Simulation summary

[transition-state theory on rev-vdW-DF2//r2SCAN+rVV10 (no better than guessing on published processes)] clean platinum (111) versus OH-terminated amorphous SiO₂ (4.1 OH/nm²), initial uptake of MoCl5 after the inhibitor trimethoxy(propyl)silane (100 Pa; a layer with a one-molecule gap in each cell wherever it stays), under 10 Pa of precursor (remark: this method missed its lab check on sticking probabilities; first steps on ideal surfaces, not a film's selectivity; one patch of a glass that a learned potential made; the slab has a lower form; this approach missed its lab check on selectivity; uptake on Pt(111) is rough; uptake on SiO2 may be too low): log10 of the uptake rate on Pt(111) over that on SiO2 (250 °C) = 2.0, log10 of the uptake rate on Pt(111) over that on SiO2 (400 °C) = 2.5